Simulation summary

formula; space group; case; method; result
monoclinic Sr4Ga2Ge2BiAs; Pm, monoclinic; -; WC; density of states within about 0.2 eV of the Fermi energy 0.266 states/eV per atom
hexagonal barium digermanide (BaGe2); P6/mmm, hexagonal; -; OFR2; density of states within about 0.2 eV of the Fermi energy 0.475 states/eV per atom
orthorhombic NbNiSi; Imma, orthorhombic; -; BEEF-vdW; "density of states within about 0.2 eV of the Fermi energy 0.704 states/eV per atom; relative total energy (Pnma phase taken as zero) 74.98 meV per atom"
trigonal HfZrSnTe6; P3m1, trigonal; -; vdW-DF3-opt1; density of states within about 0.2 eV of the Fermi energy 0.308 states/eV per atom
trigonal Ta3MoW2C3; P3m1, trigonal; -; r²SCAN; "density of states within about 0.2 eV of the Fermi energy 0.309 states/eV per atom; Hill-averaged shear modulus GH 162.1 GPa; VRH-averaged elastic modulus E 410.7 GPa; elastic constant C11 517.8 GPa; elastic constant C12 164.7 GPa; elastic constant C13 186.1 GPa"
cubic Ru6PtPd; Fm-3m, cubic; with the lattice vectors of Fe6PtPd; HSE; density of states within about 0.2 eV of the Fermi energy 0.692 states/eV per atom
orthorhombic WMoRuCu; Pmm2, orthorhombic; at a pressure of 10 GPa; LDA; "density of states within about 0.2 eV of the Fermi energy 0.724 states/eV per atom; mean Fermi velocity ⟨vF⟩ 4.071 10⁵ m/s"
hexagonal ZrPdGe; P-6m2, hexagonal; -; HSE; "density of states within about 0.2 eV of the Fermi energy 0.300 states/eV per atom; mean Fermi velocity ⟨vF⟩ 6.298 10⁵ m/s; Hill-averaged shear modulus GH 70.71 GPa; VRH-averaged elastic modulus E 184.4 GPa; relative total energy (Pnma phase taken as zero) 122.8 meV per atom; Hill-averaged Poisson ratio 0.304"
orthorhombic CuCo5; Cmmm, orthorhombic; -; GGA-PBEsol; "density of states within about 0.2 eV of the Fermi energy 1.032 states/eV per atom; spin polarisation of the electronic states near the Fermi level -68.34 %; largest single-site spin moment (m_max) 1.690 μB"
tetragonal Ba2AlO4; I4/mmm, tetragonal; -; GGA-PBEsol; "density of states within about 0.2 eV of the Fermi energy 1.008 states/eV per atom; Hill-averaged shear modulus GH 43.78 GPa; VRH-averaged elastic modulus E 114.6 GPa; elastic constant C11 160.0 GPa; elastic constant C12 71.20 GPa; elastic constant C13 69.00 GPa"
trigonal Cu2VAlO4; P-3m1, trigonal; -; GGA-PBEsol; "density of states within about 0.2 eV of the Fermi energy 0.300 states/eV per atom; spin polarisation of the electronic states near the Fermi level 4.83 %; largest single-site spin moment (m_max) 0.219 μB"
trigonal IrAgCu2Al4; P3m1, trigonal; [0001] axis strained uniaxially by -1.6%; optB88-vdW; density of states within about 0.2 eV of the Fermi energy 0.232 states/eV per atom
orthorhombic CrNi5; Cmmm, orthorhombic; -; r2SCAN+rVV10; "density of states within about 0.2 eV of the Fermi energy 1.023 states/eV per atom; spin polarisation of the electronic states near the Fermi level 1.84 %; largest single-site spin moment (m_max) 2.343 μB"
Pt5CuP; P4/mmm; -; GGA-PBEsol; "density of states within about 0.2 eV of the Fermi energy 0.782 states/eV per atom; Hill-averaged shear modulus GH 77.91 GPa; VRH-averaged elastic modulus E 211.6 GPa; elastic constant C11 330.5 GPa; elastic constant C12 230.7 GPa; elastic constant C13 193.3 GPa"
tetragonal CrAl8; I4/mmm, tetragonal; -; PBEsol+SOC; "density of states within about 0.2 eV of the Fermi energy 0.537 states/eV per atom; largest single-site spin moment (m_max) 2.177 μB; maximum absolute local orbital moment 0.007 μB"
orthorhombic Y2Pt3Pd3; Pmmm, orthorhombic; -; rMS-RPBEl; density of states within about 0.2 eV of the Fermi energy 0.735 states/eV per atom